Simulation summary

## amorphous SiO₂ with 4.1 OH per 100 Å² of surface, reaction [C6H4N3]* + HfCl4 → Cl* + [C6H4N3]HfCl3 at a full inhibitor layer of benzotriazole (bound by benzotriazole + OH* → C6H4N3* + H2O; 2.1 per nm²), less one molecule per cell,, A = 1.45 nm², P = 10 Pa
transition-state theory on HSE06-D3(BJ)//r²SCAN+rVV10 results
remark: not checked against measurements; an unconfirmed saddle; one patch of a glass that a learned potential made; the reference layer relaxed to a lower form; the slab has a lower form; with estimated vibrations
log10(k/s⁻¹) from the adsorbed state at 250 °C: -2.9